Calculated properties

WMoS$_8$ [P1, #1]
functional: r²SCAN+rVV10
computed bandgap: 1.71 eV

Sn$_2$IrO$_6$ [Cmmm, #65]
functional: r²SCAN+rVV10
remark: the magnetic order is undecided
largest local moment: 0.34 μ_B
magnetic polarization J: 0.03 T
abs(P(E$_F$)): 28 %
energy gain of the FM state over the most stable alternative spin configuration: 0.0 meV per magnetic atom

KCrTe$_2$ [R$\bar{3}$m, #166]
functional: r²SCAN+rVV10
E$_{form}$: -0.81 eV atom⁻¹

NaFeO(SeO$_3$) [P2$_1$/c, #14]
functional: r²SCAN+U+rVV10
V/N: 12.4 Å^3/atom

Gd2S3-type Y2O3 [Pnma]
functional: r²SCANh
net magnetic moment μ: 0.00 Bohr magnetons per atom

Cr$_2$CoGa [P3m1, #156]
functional: r2SCAN
V/N: 12.6 Å^3/atom

SrCa$_3$Ti$_3$VN$_8$ [Pmm2, #25]
functional: r2SCAN
largest local moment: 0.58 μ_B
magnetic polarization J: 0.00 T
abs(P(E$_F$)): 0.00 %

RuNb$_2$O$_7$ [Pnna, #52]
functional: r²SCAN+rVV10
E$_{form}$: -2.34 eV atom⁻¹

Mo$_3$As$_5$ [P$\bar{4}$n2, #118]
functional: r²SCAN+rVV10
mass density: 8.48 g/cm3
energy above the convex hull of competing phases: 224 meV per atom
E$_{coh}$: 4.25 eV atom⁻¹
density of states at the Fermi level: 0.41 per eV per atom

Y$_4$B$_3$ [P$\bar{3}$1m, #162]
functional: r2SCAN
V/N: 20.4 Å^3/atom

Li2HgSnSe4 [Pmn21], light: lamp, lifetime: 1, gap: HSE06, bands: semilocal
functional: HSE06, with r²SCAN's spin-orbit correction
computed cell absorber E$_g$: 1.80 eV
experiment: band gap = 1.93 eV (single crystal)

ScPS4 [Pnna]
functional: r²SCAN+rVV10
net magnetic moment μ: 0.00 Bohr magnetons per atom